Computed values

amorphous-phase InGaZnO$_{4}$, O atom (neighbours Ga at 1.80 Å (which has 4 O), Zn at 1.86 Å (4 O), Zn at 1.94 Å (4 O); 2.52 Å from the defect) at an O vacancy (charge +2; the missing O was bonded to 1 In, 1 Ga and 1 Zn; nearest metals In at 1.7 Å, Zn at 2.1 Å, Zn at 3.0 Å, Ga at 3.1 Å and Ga at 3.4 Å), 1 eV broadening, energy scale calibrated to ZnO's measured peak
functional: r²SCAN with a full core hole
remark: not checked against measurements; a learned potential made the glass; includes a lasting rearrangement of the glass
peak absorption cross section at the oxygen K edge (1st peak out of 4): 1.13 Mb
O K-edge absorption cross section at the 2nd of 4 peaks: 1.18 Mb
O K-edge absorption cross section at the 3rd of 4 peaks: 0.50 Mb
σ$_{peak}$ (O K-edge, peak 4 of 4): 0.37 Mb

amorphous indium-gallium oxide (3:1 In:Ga), mean spectrum of 32 random O atoms, defect-free, 1 eV broadening, energy scale calibrated to ZnO's measured peak
functional: r²SCAN with a full core hole
remark: not checked against measurements; a learned potential made the glass
peak absorption cross section at the oxygen K edge (1st peak out of 2): 0.97 Mb
O K-edge absorption cross section at the 2nd of 2 peaks: 0.72 Mb